indium gallium oxide (amorphous, 1 In per 5 Ga), Ga atom (bonded to 4 O; 3.26 Å from the defect) at an O vacancy (charge 0; the missing O was bonded to 3 Ga; nearest metals Ga at 1.4 Å, Ga at 1.7 Å, Ga at 2.8 Å, Ga at 3.1 Å and Ga at 3.3 Å) / r2SCAN (remark: such values missed their lab check; a learned potential made the glass; includes a lasting rearrangement of the glass; the sign means little, as η is near 1) / ⁷¹Ga quadrupole coupling constant (C_Q) 18.8 MHz / quadrupolar asymmetry parameter η_Q 0.90
gallium zinc oxide (amorphous, 1 Ga per 2 Zn), Ga atom (bonded to 4 O; 3.23 Å from the defect) at interstitial H (charge -1; as a hydroxyl; nearest metals Zn at 2.4 Å, Zn at 2.5 Å, Zn at 2.6 Å, Zn at 2.6 Å and Ga at 3.2 Å) / LAK on r²SCAN geometries (remark: such values missed their lab check; a learned potential made the glass; metals trap two of the electrons, and in HSE06 such forms are almost never as stable as charge +1; includes a lasting rearrangement of the glass; the sign means little, as η is near 1) / ⁷¹Ga quadrupole coupling constant (C_Q) -12.1 MHz
amorphous In-Ga-Zn oxide (In:Ga:Zn = 1:4:1), Ga atom (bonded to 4 O at 1.83 to 1.89 Å) (the higher in coupling of 2 such), defect-free, quenched sample 3 / r²SCAN with semicore states (remark: such values missed their lab check; a learned potential made the glass) / ⁷¹Ga quadrupole coupling constant (C_Q) -14.2 MHz
gallium zinc oxide (amorphous, 2 Ga per 1 Zn), Ga atom (bonded to 4 O; 3.26 Å from the defect) at an O vacancy holding two H (charge +2; as one H on metal and a hydroxyl; the missing O was bonded to 2 Ga and 2 Zn; nearest metals Ga at 1.7 Å, Ga at 2.3 Å, Zn at 2.4 Å, Zn at 2.5 Å and Ga at 3.5 Å) / LAK on r²SCAN geometries (remark: such values missed their lab check; a learned potential made the glass) / ⁷¹Ga quadrupole coupling constant (C_Q) -8.7 MHz